rhombohedral AsBe2P3Pb2 (R3m, No. 160) by PBEsol => density of states within about 0.4 eV of the Fermi level 0.127 states/eV per atom
B2 MoTa by PBE => density of states within about 0.4 eV of the Fermi level 0.719 states/eV per atom, shear modulus (Hill average) 78.45 GPa, Young's modulus (Hill average) 211.3 GPa, energy of mixing from Mo and Ta in the Im-3m structure -187.2 meV/atom, Poisson's ratio (Hill average) 0.347, longitudinal speed of sound in a polycrystal 4.948 km/s
hexagonal NbSe8Ta3 (P-6m2, No. 187), neutral selenium vacancy (site 4 of 4), supercell of 36 atoms by PBE+D3(BJ) => density of states within about 0.4 eV of the Fermi level 0.511 states/eV per atom
tetragonal GaHf2Sb3 (P-4m2, No. 115) by r²SCAN => density of states within about 0.4 eV of the Fermi level 0.351 states/eV per atom
TiSi2TaC4 (P3m1), V substituting for Ti, 1 in 4 by PBE (remark: doubtful: the average over energy may be far from the value at the Fermi level itself, and can even change the other way) => density of states within about 0.4 eV of the Fermi level 0.276 states/eV per atom
monoclinic GeNi6Pt2Si7 (Pm, No. 6), aluminum substituting for nickel (site 6 of 6), 16.7% Al doping by PBE => density of states within about 0.4 eV of the Fermi level 0.357 states/eV per atom
orthorhombic C4Hf7N4Ti (Pmm2, No. 25), zirconium substituting for hafnium (site 5 of 5), 1 out of 14 by WC => density of states within about 0.4 eV of the Fermi level 0.195 states/eV per atom
trigonal PtS2SnTe2 (P3m1, No. 156) by PBE+D3(BJ) => density of states within about 0.4 eV of the Fermi level 0.376 states/eV per atom
cubic CuO (F-43m, No. 216) by PBE => density of states within about 0.4 eV of the Fermi level 1.068 states/eV per atom
orthorhombic Cu3In2Pd3 (Pmm2, No. 25) by LDA => density of states within about 0.4 eV of the Fermi level 0.332 states/eV per atom
trigonal CMo3N3Nb (P3m1, No. 156), neutral niobium-on-molybdenum antisite (site 1 of 3), supercell of 32 atoms by r²SCAN (remark: doubtful: the average over energy may be far from the value at the Fermi level itself, and can even change the other way) => density of states within about 0.4 eV of the Fermi level 0.318 states/eV per atom
tetragonal C2GeSi2Sn (I-4m2, No. 119), neutral germanium-on-silicon antisite, supercell of 30 atoms by PBEsol => density of states within about 0.4 eV of the Fermi level 0.163 states/eV per atom
orthorhombic MoNbSe8W2 (Pmm2, No. 25), sulfur substituting for selenium (site 1 of 4), 1 out of 16 by PBE+D3(BJ) => density of states within about 0.4 eV of the Fermi level 0.281 states/eV per atom
NiAs-type ScTe, with +1% equibiaxial strain applied parallel to (0001) by r²SCAN => density of states within about 0.4 eV of the Fermi level 0.727 states/eV per atom
monoclinic HfSi4Ti (Pm, No. 6) by r²SCAN => density of states within about 0.4 eV of the Fermi level 0.243 states/eV per atom
rhombohedral InTl (R-3m, No. 166), cadmium substituting for thallium, 12.5% Cd doping by WC => density of states within about 0.4 eV of the Fermi level 0.460 states/eV per atom
cubic PdSe2 (Pa-3, No. 205), neutral selenium vacancy, supercell of 24 atoms by optB88-vdW => density of states within about 0.4 eV of the Fermi level 0.580 states/eV per atom
tetragonal CoMnNi3Pt3 (P-4m2, No. 115), neutral platinum-on-cobalt antisite, supercell of 32 atoms by LDA => density of states within about 0.4 eV of the Fermi level 1.351 states/eV per atom, spin polarisation near the Fermi level 38.35 %, largest spin moment on one atom 2.867 μB
cubic Hf3N4Nb (Pm-3m, No. 221), neutral nitrogen vacancy (next to 6 Hf), supercell of 32 atoms by RPBE => density of states within about 0.4 eV of the Fermi level 0.381 states/eV per atom
beta-MoTe2 by PBE+D2 => density of states within about 0.4 eV of the Fermi level 0.370 states/eV per atom
LiCo6P4 (P-6m2), Te substituting for P (9-fold site), 12.5% Te by PBEsol => density of states within about 0.4 eV of the Fermi level 0.623 states/eV per atom
tetragonal CGeSi2 (P-4m2, No. 115), neutral lithium in an interstitial position, supercell of 32 atoms by PBEsol => density of states within about 0.4 eV of the Fermi level 0.194 states/eV per atom
SnSi3Ge4 (R3m) by optB88-vdW => density of states within about 0.4 eV of the Fermi level 0.076 states/eV per atom
monoclinic Ge5SiSn2 (Cm, No. 8) by LDA => density of states within about 0.4 eV of the Fermi level 0.064 states/eV per atom, energy of mixing from SnSi3 and SnGe3 in the R3m structure 2.781 meV/atom
MoVS4 (P-6m2), Sc substituting for V, 1 in 4 by r²SCAN (remark: doubtful: a missing or small moment may come from starting with too little spin, or none) => density of states within about 0.4 eV of the Fermi level 0.297 states/eV per atom
hexagonal B2Mg, aluminum substituting for boron, 1 out of 16 by PBE => density of states within about 0.4 eV of the Fermi level 0.230 states/eV per atom
hexagonal NbSe4W (P-6m2, No. 187), chlorine substituting for selenium (next to 3 W), 25% Cl doping by optB88-vdW => density of states within about 0.4 eV of the Fermi level 0.769 states/eV per atom
AuCo2NiSn4 (P2/m) by PBE => density of states within about 0.4 eV of the Fermi level 0.547 states/eV per atom
orthorhombic Al12NbTiW2 (Fmmm, No. 69), mercury substituting for aluminum (next to 8 Al, 1 Nb, 1 Ti and 2 W), 1 out of 24 by PBEsol (remark: doubtful: the average over energy may be far from the value at the Fermi level itself, and can even change the other way) => density of states within about 0.4 eV of the Fermi level 0.319 states/eV per atom
MoSi2-type CuHf2 by PBEsol => density of states within about 0.4 eV of the Fermi level 0.569 states/eV per atom
AlB3P2Sb2 (Cmm2), Si substituting for B (next to 2 P and 2 Sb), 1 in 12 by optB88-vdW => density of states within about 0.4 eV of the Fermi level 0.111 states/eV per atom
monoclinic MoSSe4Te3Ti3 (Pm, No. 6) by PBE+D3(BJ) => density of states within about 0.4 eV of the Fermi level 0.632 states/eV per atom